First-principles data

DFT-PBE predicts that Cs2PbCdBr3Cl3 [Cmmm] (remark: doubtful: the cell and its end members may not have kept one structure) has an energy of mixing from Cs2PbCdCl6 and Cs2PbCdBr6 in the P4/mmm structure of 13.08 meV/atom.